Crystal  Symmetry  Theory  Remark  B_0 [GPa]  measured
CaTlInBrCl3  Cm  PET-OMAD-S (machine-learned potential)  -  11  -
Mo3Rh2Pt  P4/mmm  SevenNet-0 (machine-learned potential)  -  285  -
hcp silver  P6₃/mmc  PET-OMAD-S (machine-learned potential)  -  115  Ag (fcc, Fm-3m): bulk modulus 101 GPa (298 K)
BaCaSe2  R-3m  PBEsol  -  45  -
CdZnPb₂Bi₄  I4̄  LDA  -  40  -
In₃GaP₃Sb  R3m  PBEsol  -  62  -
Ga₄PN₃  Cm  PBEsol  -  142  -
Zr2Br5Cl  Amm2  rVV10  -  14  -
LiBa₂AgSb₂  P6̄m2  PBEsol  -  40  -
YScAg  I4mm  PBEsol  -  64  -
NaAlH4  Cmcm  PBEsol  -  15  -
AgAl₇  Fm3̄m  PBEsol  -  87  -
ordered FeAl₁.₅Ga₀.₅  C2  SevenNet-0 (machine-learned potential)  -  123  -
BeZn₃S₄  P4̄3m  PET-OMat-S (machine-learned potential)  -  74  -
W₂NiAl₃  R3̄m  PET-OMat-S (machine-learned potential)  -  176  -
Rh₁₀SnPb  C2/m  PET-OMAD-S (machine-learned potential)  -  226  -
ZnIn2ZrN4  I-4  SevenNet-0+D3(BJ) (machine-learned potential)  -  130  -
La₂AuGe  Amm2  PBEsol  -  68  -
Bi₃ScS₃Te₃  Pm  PET-OMat-S+D3(BJ) (machine-learned potential)  -  36  -
K₃Rh₃Te₅Se  Cm  PBEsol  -  46  -
In₂SSe₂  Cc  PET-OMAD-S+D3(BJ) (machine-learned potential)  -  32  -
MnIrO3  R-3  MACE-MPA-0 (machine-learned potential)  not the ground state  139  -
Ti₄As₄TeSe₃  C2  PBEsol  doubtful: it relaxed to a cell whose proportions differ from the given one's by over 8%  107  -
Pb2SiGe3  Cm  PET-OMAD-S (machine-learned potential)  -  48  -
V2InN  P63/mmc  MACE-MPA-0 (machine-learned potential)  -  111  -
B3 beryllium selenide  -  AFQMC  -  83  bulk modulus 92.2 GPa
Cd4HgS5  I-4m2  PBEsol  -  61  -
AgHg₂InSe₃S  Cm  PET-OMat-S (machine-learned potential)  -  41  -
ScInY₂N₄  C2/m  HSE06  -  184  -
YScO₂H₂  P4̄m2  PBEsol  -  145  -
ScPSe  I4/mmm  PET-OMat-S (machine-learned potential)  -  79  -
cesium hexafluoroiodate(V) (CsIF₆)  R3̄m  HSE06  -  7  -